Calculated properties

Crystal; Space group; Theory; Shear modulus [GPa]; Young's modulus [GPa]
orthorhombic LiTaNb2N4; Pbcn, no. 60; DFT-r2SCAN; 196; 474
CoNi8Si2; Immm; DFT-r2SCAN; 82; 218
tetragonal YCuOSe; P4/nmm, no. 129; DFT-r2SCAN; 39; 103
trigonal LaAlSi2; P-3m1, no. 164; DFT-r2SCAN; 42; 107